| compound | symmetry | case | theory | remark | result |
|---|---|---|---|---|---|
| diffusion of the interstitial N along the Σ3 (111)[1-10] symmetric tilt grain boundary in CsCl-type RhAl | - | - | DFT-r2SCAN | not checked against measurements | ΔE_seg (reference: same defect in bulk RhAl, negative = segregation favored) -1.29 eV |
| TaRuTe4 | Pmn21, no. 31 | r2SCAN-optimized geometry with lattice parameters a < b < c | DFT-PBEsol | without dispersion, so weakly bound layers or chains may lie too far apart | G/A (ballistic) across (001) 0.0624 ×10¹⁵ S/m²; G/A (ballistic) across (100) 0.242 ×10¹⁵ S/m²; G/A (ballistic) across (010) 0.0868 ×10¹⁵ S/m²; G/A (ballistic) across (110) 0.233 ×10¹⁵ S/m²; G/A (ballistic) across (101) 0.234 ×10¹⁵ S/m²; G/A (ballistic) across (011) 0.0832 ×10¹⁵ S/m² |
| amorphous indium-gallium oxide (1:5 In:Ga) | - | Ga atom (with a share of the trapped electrons; neighbours O at 1.84, 1.89 and 2.03 Å; nearest metal Ga at 2.57 Å; 1.54 Å from the defect) at an O vacancy (charge 0; the missing O was bonded to 3 Ga; nearest metals Ga at 1.4 Å, Ga at 1.5 Å, Ga at 2.3 Å, Ga at 2.7 Å and Ga at 3.4 Å) | LAK on r2SCAN geometries | such values missed their lab check; a learned potential made the glass; includes a lasting rearrangement of the glass | ⁷¹Ga quadrupole coupling constant (C_Q) -28.0 MHz; η (EFG) 0.83 |
| decomposition of adsorbed Ru(PF3)5 to adsorbed Ru(PF3)4 and adsorbed PF3 on Ru(0001) with 2.5 preadsorbed I atoms per nm² | - | A = 1.59 nm² | rev-vdW-DF2 | this method missed its lab check on clean surfaces' barriers; the layer has a lower arrangement that the search missed; the search may have missed a lower arrangement of the layer; the saddle is mainly another motion than the bond's breaking; a reactant or product has no intact minimum; the clean surface's value is doubtful; further bonds break past the saddle | coverage-induced shift of the transition-state energy from its clean-surface value, both relative to the gas phase -0.03 eV |
| structurally amorphous Ru80N20 | - | liquid-quenched | DFT-PBEsol | a learned potential made the glass | Fermi-level density of states 0.87 states/(eV atom) |
| clean W(110) | - | inhibitor layer of diethyl sulfide (bound by Et2S → C2H5S* + C2H5*), 1.48 nm² slab cell, inhibitor loading 0.7 molecules/nm² | r2SCAN+rVV10 | - | Φ 3.92 eV |
| bare Ru(0001) versus amorphous SiO2 with 4.1 OH per nm² | - | initial uptake of bis(cyclopentadienyl)dihydridomolybdenum with no inhibitor, precursor at 10 Pa | transition-state theory on optB88-vdW//r2SCAN+rVV10 (no better than guessing on published processes) | r2SCAN+rVV10 missed its lab check on sticking probabilities; first steps on ideal surfaces, not a film's selectivity; one patch of a glass that a learned potential made; the limits are for a further step that takes 1 s or no time; the slab has a lower form; this approach missed its lab check on selectivity; uptake on Ru(0001) may be too high; uptake on SiO2 may be too high | lower bound on log10 of the ratio of uptake rates, Ru(0001) to SiO2, at 150 °C 0.0; lower bound on log10 of the ratio of uptake rates, Ru(0001) to SiO2, at 250 °C 1.1; upper bound on log10 of the uptake-rate ratio, Ru(0001) to SiO2, at 150 °C 2.9; upper bound on log10 of the uptake-rate ratio, Ru(0001) to SiO2, at 250 °C 3.2 |
| amorphous InGaZnO4 of low density (5.53 g/cm³) | - | O atom (neighbours Ga at 1.83 Å (which has 4 O), Ga at 1.88 Å (4 O), Zn at 2.07 Å (5 O); 3.77 Å from the defect) at an O vacancy (charge 0; the missing O was bonded to 1 In, 2 Ga and 1 Zn; nearest metals Zn at 1.5 Å, Ga at 1.7 Å, Ga at 2.3 Å, In at 2.4 Å and Ga at 3.7 Å), 1 eV broadening, energy scale calibrated to ZnO's measured peak | r2SCAN with half a core hole | such values missed their lab check; a learned potential made the glass | leading-edge position of the O K-edge XAS at σ_abs = 0.25 Mb 532.31 eV; O K-edge XAS intensity-weighted average energy (IWAE, 528–548 eV) 538.73 eV; O K-edge XANES peak energy (peak 1 of 2) 535.3 eV; photon energy of O K-edge absorption peak 2 of 2 540.0 eV |
| the aqueous cleavage of the Si-N bond of SiF3-NHSiH3 (a cluster model of silicon nitride) by F⁻ | - | 3 further explicit waters, etchant at 1 mol/L, associative path | DLPNO-CCSD(T)/CBS//B3LYP-D4 plus ωB97M-V/SMD solvation | this method missed its lab check | ΔG‡ of TS4 (Si–N bond scission) measured from the separated reactants at 25 °C -29.5 kJ mol⁻¹; Gibbs free energy of the product complex relative to the separated reactants at 25 °C -47.8 kJ mol⁻¹ |
| gaseous Nb(OEt)2⁻ | - | triplet, anion of: diethoxoniobium | ωB97X-D3(BJ) | - | Nb–O distance (center to ligand) 1.916 Å; O–Nb–O valence angle 179 degrees |
| ZrO2, polar orthorhombic Pca21 structure, O sublattice 3.12% vacant with no charge compensation | - | epitaxial (111) film, in-plane biaxial strain of 0%, Zr32O62 supercell | DFT (LDA) | not checked against measurements | mean static dielectric constant at fixed strain 24.5; through-thickness static dielectric constant at fixed strain 24.8; ⟨ε_∞⟩ 6.09; static dielectric constant for E ∥ a (long axis), clamped cell 21.7; ε_b at fixed strain (static) 26.5; ε_33^S (static, polar axis c) 25.2 |
| an isolated pair of neutral Tc and Ru atoms | - | lowest electronic state found, relative to the separate atoms | scalar-relativistic ωB97M-V | not checked against measurements | interaction potential at an internuclear distance of 1.3 Å 35.19 eV; interaction potential at an internuclear distance of 1.4 Å 18.79 eV; interaction potential at an internuclear distance of 1.5 Å 8.891 eV; interaction potential at an internuclear distance of 1.6 Å 3.234 eV; interaction potential at an internuclear distance of 1.8 Å -1.227 eV; interaction potential at an internuclear distance of 2 Å -1.587 eV |
| AlMe3 adsorbed on bare β-Si3N4(0001) | - | coverage 0.67 per nm², reacted: split into Al (on N) and 3 × CH3 (on Si), 3 Al-C bonds opened | r2SCAN+rVV10 | not checked against measurements; counts from the monomer, though the vapour can be largely dimers; the surface is metastable, as it has a lower form; other products may be lower | reactive adsorption energy relative to the gas-phase molecule (negative = exothermic) -8.10 eV |
| monoclinic ZrO2 | P21/c | vacancy of O next to a vacancy of O, charge -1, spin 1/2, on the O site with 4 Zr at a mean 2.21 Å and the O site with 4 Zr at a mean 2.21 Å, about Ci symmetry, nucleus: Zr with 7 O at 2.03 to 2.29 Å, 3.93 Å from the atom with the most spin, mean of 2 alike | DD-PBE0 on HSE06 geometries | - | Voronoi spin population of the atom 0.002 electrons |
| Si solute atom at the [1-10]-axis Σ11 symmetric tilt CSL boundary on the (113) plane of fcc Al | - | solute concentration at the boundary of 1 atom/0.93 nm² | RPBE | only its sign in r2SCAN was checked against measurements | change in Griffith work of interfacial separation per solute atom (Rice-Wang, negative if embrittling), solute kept at the site where cleavage finds it -0.21 eV |
| amorphous WO3 with 4.1 OH per nm² (a model of tungsten's native oxide), carrying the product of Mo(CO)6 → Mo(CO)5* + CO | - | reaction Mo(CO)5* + H2 → Mo(CO)5(H2) (which leaves the surface), 1.46 nm² cell | r2SCAN+rVV10 | not checked against measurements; one patch of a glass that a learned potential made; the precursor's own reaction is doubtful | barrier height measured from the adsorbed state 0.57 eV; transition-state energy relative to the separated reactants 0.47 eV; reaction energy to the adsorbed products, relative to the separated reactants -0.02 eV; reaction energy between isolated reactants and isolated products 0.58 eV; gaseous product desorption energy 0.60 eV |
| the reaction Ir(CH2CHCH2)3(g) + 9 (CH3)2NNH2(g) → Ir(s) + 9 CH3NCH2(g) + 9 HCN(g) + 33/2 H2(g) | - | - | ωB97M-V with measured sublimation enthalpies | this method missed its lab check | enthalpy change of the reaction at 298 K 11.36 eV |
| RuAl (CsCl prototype) with Ru replaced by Mn at the Σ5 [001](310) STGB | - | 1.18 at/nm² of solute | DFT-r2SCAN | - | shortest manganese-aluminum distance 2.46 Å; shortest manganese-ruthenium distance 2.50 Å; q_Bader(Mn solute) 0.45 e; normal expansion relative to the clean grain boundary 0.01 Å; Mn solute magnetic moment 3.76 μB |
| SiGe (F-43m) at 6.25% P occupancy of the Si site (1.5×10²¹ P atoms per cm³) | - | ordered alloy, periodically repeated neutral dopants, lattice constants fixed at the undoped r2SCAN values, no SOC | TASK on r2SCAN geometries | not checked against measurements | free-electron density normalized to the dopant density (n/N_dop) 1 |
| gas-phase dissociative ionization e⁻ + PdCp → Pd⁺ + Cp + 2 e⁻ | - | - | CCSD(T)//ωB97X-D3(BJ) | not checked against measurements; a structure keeps a stray imaginary mode | thermochemical threshold E_th(0 K) 10.21 eV |
| TaN | P-6m2 | WC-type structure, in shear on (0001) along [1-100], other stresses relaxed | RPBE | - | τ_true at shear strain γ = 15.2% 24.8 GPa; τ_true at shear strain γ = 17.5% 23.9 GPa |
| SiI4 on Si-terminated Mo3Si(110) | - | - | detailed balance with unit sticking on optB88-vdW//rev-vdW-DF2 | the same calculation in rev-vdW-DF2 missed its lab check on binding energies; some starts fell apart, so it may be short-lived | lg(k_des/s⁻¹) at T = 200 °C -9.3; lg(k_des/s⁻¹) at T = 300 °C -4.8; lg(k_des/s⁻¹) at T = 400 °C -1.6 |
| gaseous Si(SiH3)F | - | name: fluoro(silyl)silicon | binary-encounter-Bethe (BEB) theory on Hartree-Fock orbitals with an ωB97M-V threshold | not checked against measurements | total EI cross section (70 eV) 8.58 Å²; total EI cross section (100 eV) 8.12 Å²; total EI cross section (200 eV) 6.23 Å²; total EI cross section (500 eV) 3.59 Å²; total EI cross section (1000 eV) 2.16 Å² |
| a-In-Ga-O (In:Ga = 1:1) containing an H_i defect | - | structure 4, 180 atoms per cell | r2SCAN + transition-state theory | a learned potential made the glass; the activation energy is too high, to judge by measurements | log10 of the defect diffusion coefficient in cm²/s for charge state +1 at 100 °C -18.0; log10 of the defect diffusion coefficient in cm²/s for charge state +1 at 200 °C -14.5; log10 of the defect diffusion coefficient in cm²/s for charge state +1 at 300 °C -12.2; log10 of the defect diffusion coefficient in cm²/s for charge state +1 at 400 °C -10.7 |
| (CH3)2NNH2* + O* -> CH3N(CH2)NH2* + OH* on Mo (110) | - | - | r2SCAN+rVV10//rev-vdW-DF2 | the same calculation in rev-vdW-DF2 missed its lab check | transition-state energy relative to the separately adsorbed reactants 1.34 eV |
| Ti(0001) with 0.8 I per nm² on its terrace | - | etch step *TiI + *I → TiI2(g) (the Ti is an adatom, and takes I from the terrace), 1.19 nm² cell | rev-vdW-DF2//r2SCAN+rVV10 | not checked against measurements; its electronic state is in doubt; r2SCAN+rVV10's magnetism here may be an artefact; the open-shell product is less sure | reaction energy with the separated products as the final state 5.42 eV; energy change on desorption of the gaseous product 5.44 eV |
| Ga dangling bond (two As and one O neighbours) near the interface of Al2O3 on Ga-terminated GaAs(001) | - | 0.8 Å into the GaAs from interface 1, the upper cation-terminated (001) face of GaAs against Al2O3, total charge 0, reaction: Ga• + HF → Ga-F + H | HSE06 + transition-state theory with a kT/h prefactor | one path at one site in one model; the released atom ends up bonded, not free; an end point may not be fully relaxed; not checked against measurements | log10 k_−1 (k_−1 in s⁻¹, reverse step, ZPE-corrected) at 125 °C 1.1; log10 k_−1 (k_−1 in s⁻¹, reverse step, ZPE-corrected) at 400 °C 6.2 |
| clean Cu(111) | - | tricarbonyl(trimethylenemethane)ruthenium adsorbed on a full inhibitor layer of benzotriazole (bound by benzotriazole → C6H4N3* + ½ H2; 4.7 per nm²), in-plane cell area 1.48 nm², pressure of the gas 10 Pa | transition-state theory on optB88-vdW//r2SCAN+rVV10 | not checked against measurements; with estimated vibrations | log10 of the equilibrium fractional coverage by the intact molecule at 250 °C, ignoring reactions -9.1 |
| aqueous-phase Si–N bond breaking by HF in silicon nitride modeled by the Si(OH)3-NH2 cluster | - | associative pathway, 3 additional explicit waters, etchant concentration 1 mol/L | DLPNO-CCSD(T)/CBS//B3LYP-D4 plus ωB97M-V/SMD solvation | this method missed its lab check; the change with temperature is unreliable; ωB97M-V's Si-N barriers are far below those from measured etch rates | log10 of the pseudo-first-order Eyring rate constant per bond in s⁻¹ at 80 °C and 1 mol/L etchant 9.2 |
| CHCHCC(ads) → CCHCC(ads) + H(ads) on Si-terminated PtSi(011) (axes b < a < c) | - | - | r2SCAN+rVV10//rev-vdW-DF2 | not checked against measurements | energy of reaction with all species adsorbed separately 0.71 eV |
| gas-phase reaction MoCl4(NCMe)2 → MoCl4(NCMe) + MeCN | - | NCMe: acetonitrile | a collision-limit estimate on ωB97M-V//PBE0-D3(BJ) | not checked against measurements | log10 of the upper-bound first-order rate constant (s⁻¹) in the high-pressure limit at 200 °C 12.4 |
| gas-phase dissociative electron attachment e⁻ + Mo(NtBu)2(NMe2) → Mo(NtBu)(NMe2) + NtBu⁻ | - | - | ωB97M-V//ωB97X-D3(BJ) | not checked against measurements | thermochemical threshold E_th(0 K) 4.43 eV |